First-principles data

HISS run on monoclinic HfO2, Ir dopant on a Hf site, total spin moment of 0 μB in the +1 charge state and 1 μB in the 0 charge state (remark: the spin is unsure; a lower electronic state was found; such values missed their lab check) finished: vertical photoluminescence energy for electron capture at charge +1 = 3.00 eV, vertical optical ionization energy, electron to the conduction band, initial charge state 0 = 6.16 eV